1. InGaZnO4 (indium gallium zinc oxide) [P2/m], point defect P(O), with its cations ordered, on the O site with 2 Ga + 2 Zn neighbours at a mean 2.03 Å, net spin 1 μB at charge 0 and 0 μB at charge -1, in a metastable form at charge -1: DD-r2SCAN (remark: one charge is never the lowest (negative U); such values missed their lab check) vertical photoionization energy for electron emission from charge state -1 2.04 eV, E_em for hole capture at q = -1 (vertical, if radiative) 2.04 eV
2. monoclinic HfO2 [P2_1/c], point defect Co(i), net spin 1 μB at charge 0 and 0 μB at charge -1: DD-r2SCAN (remark: such values missed their lab check) vertical photoionization energy for electron emission from charge state -1 1.69 eV
3. 4H-SiC [P63mc], Ta on Si's site, on the quasi-cubic site of Si, net spin 1 μB at charge 0 and 2 μB at charge -1: DFT (r2SCAN) (remark: one charge would lose its carrier to a band; such energies were too low in their lab check) vertical photoionization energy for electron emission from charge state -1 0.22 eV, E_em for hole capture at q = -1 (vertical, if radiative) 2.38 eV
4. beta-Si3N4, point defect As(N), on the N site with 3 Si neighbours at a mean 1.74 Å, net spin 1 μB at charge -1 and 0 μB at charge -2, in a metastable form at charge -2: DD-r2SCAN (remark: one charge is never the lowest (negative U); such values missed their lab check) vertical photoionization energy for electron emission from charge state -2 3.08 eV, E_em for hole capture at q = -2 (vertical, if radiative) 3.87 eV
5. β-Ga2O3 [C2/m], Fe on Ga's site, on the Ga site with 6 O neighbours at a mean 2.00 Å, net spin 4 μB at charge +1 and 5 μB at charge 0: hybrid DFT (HSE06) (remark: the spin is unsure; the host also self-traps holes; such energies were too low in their lab check) vertical valence-band-to-defect transition energy, initial charge +1 1.83 eV